At the ωB97M-V//ωB97X-D3(BJ) level, gas-phase abstraction from HfI4 by CH3 to form HfI3 and CH3I (remark: this method missed its lab check on transition metals' reaction enthalpies; strong spin-orbit coupling is left out) shows a reaction enthalpy at 298 K of 104.9 kJ/mol, a Gibbs energy of reaction at 100 °C and 1 bar of 94.1 kJ/mol, a Gibbs energy of reaction at 200 °C and 1 bar of 90.9 kJ/mol, a Gibbs energy of reaction at 300 °C and 1 bar of 87.9 kJ/mol and a Gibbs energy of reaction at 400 °C and 1 bar of 85.0 kJ/mol.
At the r2SCAN+rVV10 level, tricarbonyl(trimethylenemethane)ruthenium adsorbed on a full inhibitor layer of CF3COOH (bound by CF3COOH + NH2* → C2O2F3* + NH3; 3.4 per nm²), less one molecule per cell, on amorphous Si3N4 surface with 4.3 NH2 nm⁻² and 4.3 NH nm⁻² (slab cell with a surface area of 1.16 nm²) (remark: one patch of a glass that a learned potential made; the slab has a lower form) shows a shortest distance from the molecule's O to the surface's Si of 3.26 Å, a height of the precursor's Ru above the undisturbed layer's top heavy atom of -0.4 Å and a net Bader charge of the adsorbed molecule of 0.01 e.
According to scalar-relativistic r2SCAN, an isolated pair of neutral Mn and Kr atoms (lowest electronic state found, spin-unrestricted) has a net number of unpaired spins (0.25 Å apart) of 1, a net number of unpaired spins (0.3 Å apart) of 1, a net number of unpaired spins (0.35 Å apart) of 3, a net number of unpaired spins (0.4 Å apart) of 3, a net number of unpaired spins (0.45 Å apart) of 3 and a net number of unpaired spins (0.5 Å apart) of 3.
According to LC-ωPBE-D3(BJ)/SMD//B3LYP-D4, the aqueous-phase Ge-O bond-breaking reaction between the HF2⁻ anion and GeH3-OH (associative attack at 1 molar etchant, with 3 more water molecules included explicitly) (remark: this method missed its lab check; rough, as its top isn't a saddle) has a Gibbs energy barrier at 25 °C (largest rise from the reactants or any minimum reached first) of 56.3 kJ/mol and a log10 of the Eyring rate per bond in s⁻¹ (25 °C, 1 mol/L of etchant) of 2.9.
At the RPBE level, Zr on Ni's site in MnP-type NiSi (space group Pnma) (remark: not checked against measurements) shows a relaxation volume of 16.6 Å³, a slope of the formation energy with tensile biaxial strain in the (001) plane of -139 meV/% and a slope of the formation energy with tensile strain under uniaxial stress along [100] of -47 meV/%.
At the ωB97X-D3(BJ) level, gaseous RhCl2(NH2) (name: amidodichlororhodium) (remark: a ground state's spin is unsure) shows a Rh-Cl distance (center to ligand) of 2.177 Å, a Rh-N distance of 1.762 Å, a Cl-Rh-Cl angle of 123 degrees, a smallest Cl-Rh-N angle of 118 degrees and a largest Cl-Rh-N angle of 119 degrees.
At the ωB97M-V//ωB97X-D3(BJ) level, the gas-phase dissociation Si(NsBu2)⁻ → Si + NsBu2⁻ (remark: not checked against measurements; a ground state's spin is unsure) shows a dissociation energy at 0 K of 3.13 eV.
At the rev-vdW-DF2 level, the elementary step SiHCl2* + * → SiCl2* + H* on TaSi2(10-12) with Si termination (remark: not checked against measurements) shows a reaction energy (each species adsorbed separately) of -0.10 eV.
According to LAK on r2SCAN geometries, an O atom (bonded to 1 In and 3 Zn; 3.60 Å from the defect) at an O vacancy holding one H (charge -1; as H on metal; the missing O was bonded to 1 In and 2 Ga; nearest metals Ga at 1.7 Å, Ga at 1.8 Å, In at 2.5 Å, Ga at 3.4 Å and Zn at 3.4 Å) in a-InGaZnO4 cooled at a rate of 270 × 10¹² K/s (remark: such values missed their lab check; a learned potential made the glass; metals trap two of the electrons, and in HSE06 such forms are almost never as stable as charge +1; includes a lasting rearrangement of the glass; the sign means little, as η is near 1) has a quadrupole coupling C_Q of ¹⁷O of -1.28 MHz.
At the rev-vdW-DF2 level, MoCl5* + B* → MoCl4* + BCl* over Mo(110) at an B precoverage of 23.2 per nm² (lateral cell area: 1.12 nm²) (remark: the barrier may be too low, as DFT didn't follow the whole path; DFT didn't follow the whole path) shows a Mo-Cl distance in the transition state (breaking bond) of 2.44 Å, a Cl-B distance in the transition state (forming bond) of 2.03 Å, a magnitude of the transition state's imaginary frequency (rigid slab) of 49 cm-1, a net Bader charge on the adsorbate in the transition state of -0.16 e and a zero-point correction to the forward barrier of -0.04 eV.
At the PBEsol + Boltzmann transport with a constant mean free path level, Ca2N (space group R-3m, rhombohedral) (cell and coordinates from the r²SCAN meta-GGA) (remark: the same calculation in r2SCAN missed its lab check; without dispersion, so weakly bound layers or chains may lie too far apart; so anisotropic that a polycrystal's value can lie far from the mean) shows an apparent carrier density from the size of the mean Hall coefficient at 295 K of 2.02 ×10²² cm⁻³ and a Hall mobility at 295 K per nm of mean free path of 0.955 cm²/(V s).
At the binary-encounter-Bethe (BEB) theory on Hartree-Fock orbitals with an ωB97M-V threshold level, gaseous HN3 (name: hydrazoic acid) shows a peak total electron-impact ionization cross section of 4.75 Å².
At the GGA-PBEsol level, Ti2Rh (space group I4/mmm, tetragonal) (cell and coordinates from the r²SCAN meta-GGA) shows a ballistic conductance per area (across the (001) plane) of 0.423 ×10¹⁵ S/m², a ballistic conductance per area (across the (100) plane) of 0.593 ×10¹⁵ S/m², a ballistic conductance per area (across the (110) plane) of 0.519 ×10¹⁵ S/m², a ballistic conductance per area (across the (101) plane) of 0.573 ×10¹⁵ S/m² and a ballistic conductance per area (across the (111) plane) of 0.523 ×10¹⁵ S/m².
At the DD-RSH-CAM level, the Co interstitial in β-Ga2O3 (remark: a lower state may be missing; the carriers may be the host's own; a charge may not be stable; a further charge may be stable; this method missed its lab check) shows a highest stable charge of 5 e.
According to r²SCAN, B-substituted SiGe (F-43m, 0.926% B occupancy on the Ge site, 2.2×10²⁰ cm⁻³) (ordered alloy, neutral dopants in a periodic supercell, undoped r2SCAN lattice parameters, without SOC) (remark: the same calculation in HSE06 missed its lab check) has a calculated change in the band gap (undoped host with as many holes in jellium) of 0.005 eV, an optical effective mass (undoped host with as many holes in jellium) of 0.288 m_e and a unscreened plasma energy (undoped host with as many holes in jellium) of 1.02 eV.
According to HSE06 on r2SCAN+rVV10 geometries, HfO2:Cd (Pca2₁, 3.12% cation-site substitution, 1.56% of O sites vacant for charge balance) (0 GPa, one Hf31CdO63 quasirandom supercell, lowest of the unconstrained ferroelectric switching paths found, 32 formula units) has a calculated band gap (at the transition state) of 4.82 eV.